Computed values

Mo(CH₂CHCH₂)₃ adsorbed on Mo(110) with an O precoverage of 9.1 nm⁻², supercell area of 1.75 nm² by rev-vdW-DF2 → nearest-neighbour distance from adsorbate Mo to surface Mo 2.52 angstrom, smallest bond length between C of the adsorbate and Mo of the surface 2.21 angstrom, maximum Mo-C bond length within the adsorbate 2.58 angstrom, maximum C-C bond length within the adsorbate 1.50 angstrom, maximum Mo-H bond length within the adsorbate 2.12 angstrom, carbon–hydrogen bond length in the adsorbate 1.14 angstrom